Simulation summary

compound & symmetry & method & remark & mixing enthalpy with respect to Pm TiMo$_{3}$Ge$_{8}$ and Pm TiW$_{3}$Ge$_{8}$ [meV per atom] \\
\hline
TiMo$_{2}$WGe$_{8}$ & Pm, #6 & PBE+rVV10L & doubtful: it includes the strain energy of another functional's geometry & -0.462 \\